gas-phase dissociative ionization e⁻ + LaMeCl2 → LaCl2⁺ + CH3 + 2 e⁻ by B2GP-PLYP-D3(BJ)//ωB97X-D3(BJ) (remark: not checked against measurements) -> thermochemical threshold energy at 0 K 8.61 eV
MFM capacitor at 0 V (ferroelectric: tetragonal P4mm PbTiO3 (001), both electrodes: Pd (001)), 16 cation planes thick, ending in TiO2 below and PbO above, fcc Pd strained to fit the film, abrupt single-domain model, polarized away from the top interface, planes counted from the interface that the polarization points away from by r2SCAN+rVV10 (remark: not checked against measurements) -> mean cation Bader charge in cation plane 7 1.44 e, mean cation Bader charge in cation plane 8 2.32 e, mean cation Bader charge in cation plane 9 1.44 e, mean cation Bader charge in cation plane 10 2.32 e, mean cation Bader charge in cation plane 11 1.44 e, mean cation Bader charge in cation plane 12 2.32 e
single Ga adatom on suspended graphene containing a triple vacancy by RPBE on r2SCAN+rVV10 geometries (remark: not checked against measurements; the path didn't fully converge; a trap on the path costs more to leave; leaving the opening costs more) -> barrier to pass through the sheet from where it lands 0.38 eV
α-quartz SiO2 (P3221), Pt on Si's site by DFT-r2SCAN (remark: this charge state isn't settled) -> Bader charge of the Pt atom (defect charge +1) 1.71 e